compound & space group & system & functional & remark & result \\
\hline
AlAs & F-43m & (111) face, 19.7 Å slab with stepped termination, surface cell a = 8.03 Å, b = 8.03 Å, γ = 60°, one of its two surfaces, Al site at depth 1.51 Å from the outermost atom & r2SCAN meta-GGA & may depend on the slab's thickness & net Bader charge 1.99 e; d_min(Al-As) 2.483 angstrom \\
ZrSi2 & Cmcm & (010) surface, C49 structure, axes c < a < b, 22.3 Å slab, with a stepped cut in a cell of 3.67 × 7.37 Å, on one of the slab's two faces, for the Si atom 1.84 Å below the outermost atom & r2SCAN meta-GGA & - & net Bader charge -0.93 e; closest Si–Si separation 2.452 angstrom \\